HISS predicts that near-interfacial V_O (H added) in Si<sub>4</sub>O<sub>5</sub>N<sub>2</sub>/Si(001) (1.5 Å into the a-Si<sub>4</sub>O<sub>5</sub>N<sub>2</sub> from interface 1) (remark: one site in one model; the passivant doesn't stay bonded at the defect; the same calculation in HSE06 missed its lab check) has a transition level above valence band of Si (+1/-1) of 0.89 eV.